At the HSE level, the carbon-vacancy pair (C_O–V_O) in m-ZrO2 (charge +1, spin 1/2, on the O site with 4 Zr at a mean 2.21 Å and the O site with 3 Zr at a mean 2.09 Å, about C1 symmetry, nucleus: Zr with 6 O at 2.07 to 2.24 Å and 1 C at 2.38 Å, 2.38 Å from the atom with the most spin) (remark: this charge is never the stable one; the isotropic part is numerically unsure by about 3 MHz; the isotropic part lacks core polarization) shows a principal ⁹¹Zr hyperfine value (smallest in size) of -40.7 MHz, a principal ⁹¹Zr hyperfine value (middle in size) of -42.3 MHz and a principal ⁹¹Zr hyperfine value (largest in size) of -79.6 MHz. At the HSE level, a vacancy of O next to a vacancy of O in HfZrO4 (Pc) (polar orthorhombic phase, Hf and Zr in alternate (001) planes, charge -1, spin 1/2, on the O site with 2 Hf and 2 Zr at a mean 2.19 Å and the O site with 2 Hf and 2 Zr at a mean 2.19 Å, about C1 symmetry, nucleus: Zr with 6 O at 2.09 to 2.33 Å, 3.44 Å from the atom with the most spin) (remark: hardly checked against measurements for such a metal; this charge is never the stable one; much of the isotropic part may be the PAW potential's error; the isotropic part is numerically unsure by about 3 MHz; the orbital term is left out, and may be large; the isotropic part lacks core polarization) shows a principal ⁹¹Zr hyperfine value (smallest in size) of 10.0 MHz, a principal ⁹¹Zr hyperfine value (middle in size) of 12.1 MHz and a principal ⁹¹Zr hyperfine value (largest in size) of 16.4 MHz.